First-principles data

SevenNet-l3i5 (machine-learned potential) gives monoclinic VSi2C3 (space group Cm) (remark: without LO-TO splitting) a highest optical phonon frequency at Γ of 813 cm^-1.

MACE-MPA-0+D3(BJ) (machine-learned potential) predicts that tetragonal Na2MnSiSe4 (space group P-4) (remark: doubtful: it relaxed to a cell whose proportions differ from the given one's by over 8%; without LO-TO splitting) has a highest optical phonon frequency at Γ of 429 cm^-1.

DFT (PBEsol) predicts that cubic HfFe2 (space group Fd-3m) (remark: without LO-TO splitting) has a highest optical phonon frequency at Γ of 366 cm^-1.

r2SCAN+D3(BJ) gives C2H6Br2SSe (space group P21/c) (remark: without LO-TO splitting) a highest optical phonon frequency at Γ of 3177 cm^-1.